First-principles data

Crystal; Symmetry; Theory; Modulus of elasticity in shear [GPa]; Tensile modulus [GPa]
CeGeIrO; P4/nmm; r²SCAN; 60; 149
yttrium magnesium oxide Y₃MgO; Pm3̄m; r²SCAN; 53; 127
B₂NbO₆Tl; Pna2₁; r²SCAN; 26; 64
AlB2-type YB2; P6/mmm; r²SCAN; 158; 360
CaBeO2; P212121; r²SCAN; 62; 163
iron aluminum carbide Fe₄Al₂C; I4₁/amd; r²SCAN; 86; 217
copper mercury cadmium telluride CuHg₈Cd₃Te₁₂; P1; r2SCAN+rVV10; 13; 35
Cs3NbCl8; P63mc; r2SCAN+rVV10; 6; 15